Simulation summary

Crystal	Case	Theory	Remark	Stable defect charge at EF − EV = 0, with EV that of a-In3GaZn2O8 [e]	Most stable charge state when EF lies at the CBM of a-In3GaZn2O8 [e]
substitutional Zn on an Al site near the amorphous Al2O3/amorphous In3GaZn2O8 interface	at a depth of 0.3 Å in amorphous In3GaZn2O8 from interface 1, 5-fold coordinated by O	r²SCAN	one site in one model; shallow levels aren't counted	0.00	-1